Simulation summary

Crystal  Case  Functional  Center–ligand internuclear distance R(Mn–O) [Å]  θ(O–Mn–O) [degrees]
gaseous MnO3⁻  singlet, anion of: manganese trioxide  ωB97X-D3(BJ)  1.582  120